First-principles data

crystal; system; theory; remark; result
single layer Ge2STe of SnS type (upper: Ge and S, lower: Ge and Te); optimized from a polar starting geometry; r²SCAN; "not checked against measurements; another form is lower than the polar one"; "lattice period along the armchair axis 4.740 Å; lattice parameter in the zigzag direction 3.861 Å; geometric thickness (between the outermost planes of atomic centers) 2.64 Å; off-centre shift of the cations in the armchair direction 0.628 Å; V(top vacuum) − V(bottom vacuum) -0.058 V"
Janus monolayer of SnS-type SnGeS2 with the GeS half above and the SnS half below; optimized from a polar starting geometry; GGA-PBEsol; not checked against measurements; "lattice period along the armchair axis 4.143 Å; lattice parameter in the zigzag direction 3.862 Å; geometric thickness (between the outermost planes of atomic centers) 2.69 Å; off-centre shift of the cations in the armchair direction 0.328 Å; 2D in-plane polarization Pin 303 pC/m; V(top vacuum) − V(bottom vacuum) -0.447 V"